PBEsol ΔSCF on r2SCAN+rVV10 geometries run on bare Si(111), with adatoms and rest atoms (2×2), surface Si atom (bonded to 3 Si, and to Si of the adsorbate; 1.1 Å below the adsorbate-free surface's top heavy atom) beside reacted SiH2Cl2 (split into ClH2Si (on Si) and Cl (on Si)), coverage 0.65 per nm² (remark: its lab check passed, but had no case like this; the real surface's full reconstruction is left out; other products may be lower) finished: EB(Si 2p3/2) (adsorbate-free surface E_vac = 0, calibrated to one experimental line) = 104.27 eV, Si 2p3/2 binding energy shift relative to the substrate peak = 0.04 eV